Computed values

Mg3Ga2Se6 (space group C2, monoclinic)
functional: DFT-r2SCAN
net magnetic moment: 0.00 μB/atom

Hf3Os2Au2 (space group I4/mmm, tetragonal)
functional: DFT-r2SCAN
net magnetic moment: 0.00 μB/atom